DFT results

| Crystal | Space group | Theory | Remark | Enthalpy of formation [eV atom⁻¹] |
|---|---|---|---|---|
| Al1 As2 B1 Ga1 N1 | Cm, no. 8 | r2SCAN meta-GGA | - | -0.23 |
| ordered GaP0.2As0.6Sb0.2 | R3m, no. 160 | r2SCAN meta-GGA | - | -0.39 |
| Al5 As5 Ga1 Sb1 | P3m1, no. 156 | r2SCAN meta-GGA | - | -0.52 |
| C1 N1 Nb2 Ta2 | P-3m1, no. 164 | r2SCAN+SOC | - | -0.84 |
| C1 N4 Nb3 Ti2 | P-6m2, no. 187 | PET-OMat-S (machine-learned potential) | - | -1.04 |
| As4 C1 Sn2 | Aea2, no. 41 | rev-vdW-DF2 | doubtful: it includes the strain energy of another functional's geometry | 0.49 |
| YNiSi2 | R-3m | r2SCAN+rVV10 | doubtful: it includes the strain energy of another functional's geometry | -0.83 |
| C1 Ti2 | P42/mnm, no. 136 | DFT (PBEsol) | - | -0.70 |
| ordered Ta0.25Nb0.75As0.25P0.75 | Pmm2, no. 25 | HSE06 hybrid DFT | - | -1.08 |
| TaRu2Al3 | P4mm | MACE-MPA-0 (machine-learned potential) | - | -0.57 |
| RuSn | P213 | DFT (PBEsol) | - | -0.07 |
| Cd2 In1 Li1 Se2 Te2 | Fmm2, no. 42 | N12 | - | -0.54 |
| As1 Cs1 Na2 | Fm-3m, no. 225 | PET-OMat-S (machine-learned potential) | - | -0.26 |
| Mn1 Sn4 | Fmmm, no. 69 | PET-OMat-S (machine-learned potential) | - | 0.04 |
| Ba2 O6 Ta1 Tl1 | Fm-3m, no. 225 | HSE06 hybrid DFT | - | -2.48 |
| Sr3BiO | Pm-3m | DFT (PBEsol) | - | -1.55 |
| C1 Cu1 N1 O1 | Cmcm, no. 63 | r2SCAN+D3(BJ) | - | 0.32 |
| Cu4 Ru1 | I4/mmm, no. 139 | SG4 | - | 0.15 |
| Cu4 In2 Mg1 Ti1 | P4/mmm, no. 123 | SCAN | - | -0.17 |
| Al4Se3S3 | P1 | AM05 | - | -0.87 |
| In1 Na1 Se2 | P-6m2, no. 187 | DFT (PBEsol) | - | -0.51 |
| ordered Ba0.75Sr0.25 | Pmm2, no. 25 | DFT (PBEsol) | - | 0.01 |
| Al6 C6 Ca1 Mg2 | P-31m, no. 162 | r2SCAN+D4 | - | -0.28 |
| TaZn7 | Fm-3m | PET-OMat-S (machine-learned potential) | - | 0.01 |
| Al3 Hf4 | P6/mmm, no. 191 | TM | - | -0.41 |
| Hf1 S6 V2 | P-31m, no. 162 | rVV10 | - | -1.16 |
| ordered Mg0.4Hg0.6S0.8Te0.2 | R3m, no. 160 | BLYP+D3 | - | -0.77 |
| Hf2NbRh6Zn3 | Immm | r2SCAN meta-GGA | - | -0.79 |
| Cd1 In1 P1 S1 | R3m, no. 160 | PET-OMAD-S (machine-learned potential) | - | -0.41 |
| Ba2 Ge2 Rh1 Ru1 | P-4m2, no. 115 | r2SCAN-L | doubtful: it includes the strain energy of another functional's geometry | -0.59 |
| Ge1 Ir1 Sr2 | Amm2, no. 38 | rSCAN | doubtful: it includes the strain energy of another functional's geometry | -0.54 |
| ordered K3AuSe1.5S0.5 | R3, no. 146 | r2SCAN meta-GGA | - | -1.13 |